## Sm-211 (BaSm₂CuO₅)
DFT (r2SCAN) results
shear elastic modulus: 64.1 GPa
E: 164 GPa
Poisson's ratio σ: 0.28
density: 7.44 g/cm3
hydrostatic bulk modulus: 124 GPa
universal anisotropic index: 0.27

## CoPdTe4 (P2/m)
r²SCAN+rVV10 results
shear elastic modulus: 26.8 GPa
E: 69.4 GPa
Poisson's ratio σ: 0.29
density: 7.94 g/cm3
hydrostatic bulk modulus: 50.1 GPa
universal anisotropic index: 1.5